DFT results

formula, case, method, remark, bond distance R(O–Si) [Å], O–Mo(ads) bond length [Å]
"silanol-terminated SiO2 (α-cristobalite, (101) face) with 4.9 single ≡Si–OH sites per nm²", "surface O atom (bonded to Si, and to Mo of the adsorbate; 0.4 Å below the adsorbate-free surface's top heavy atom) beside the adsorbed product of the step O-MoCl4* + HCOOH → O-MoCl3(O2CH)* + HCl (earlier: MoCl5 binds at O-H and loses Cl as HCl), surface coverage 0.61 nm⁻²", r2SCAN+rVV10, the product may have lower forms, 1.68, 1.79